Simulation summary

We ran transition-state theory on optB88-vdW//r2SCAN+rVV10 on the reaction Ru(tmm)(CO)3 → Ru(tmm)(CO)2* + CO (Ru(tmm)(CO)3 = tricarbonyl(trimethylenemethane)ruthenium) at a full inhibitor layer of CF3COOH (bound by CF3COOH + OH* → C2O2F3* + H2O; 3.4 per nm²), less one molecule per cell, on amorphous SiO2 surface bearing 4.1 OH groups per nm² (1.45 nm² surface unit cell, gas-phase pressure of 10 Pa) (remark: not checked against measurements; an unconfirmed saddle; one patch of a glass that a learned potential made; the slab has a lower form; with estimated vibrations) and found that its common logarithm of the net per-site reaction rate in s⁻¹ at 150 °C, competition from other reactions ignored is -13.8, its common logarithm of the net per-site reaction rate in s⁻¹ at 250 °C, competition from other reactions ignored is -11.5 and its common logarithm of the net per-site reaction rate in s⁻¹ at 350 °C, competition from other reactions ignored is -9.9.
When the reaction N-H* + Mo(NtBu)2(NMe2)2 → N-Mo(NtBu)2(NMe2)* + HNMe2 (Mo(NtBu)2(NMe2)2 = bis(tert-butylimido)bis(dimethylamido)molybdenum) at a full inhibitor layer of acetylacetone (enol) (bound by Hacac + NH2* → C5H7O2* + NH3; 3.4 per nm²) on a-Si3N4 slab terminated by NH2 (4.3 nm⁻²) and NH (4.3 nm⁻²) (1.16 nm² surface unit cell, gas-phase pressure of 10 Pa) is calculated with transition-state theory on optB88-vdW//r2SCAN+rVV10 (remark: not checked against measurements; crowded by its periodic images; from a constrained structure, not a true saddle; its edge-sharing tetrahedra may be unusually reactive; one patch of a glass that a learned potential made; the final products' energy is unknown; the slab has a lower form; with estimated vibrations), the common logarithm of the net per-site reaction rate in s⁻¹ at 150 °C, competition from other reactions ignored is -81.4, the common logarithm of the net per-site reaction rate in s⁻¹ at 250 °C, competition from other reactions ignored is -66.8 and the common logarithm of the net per-site reaction rate in s⁻¹ at 350 °C, competition from other reactions ignored is -56.9.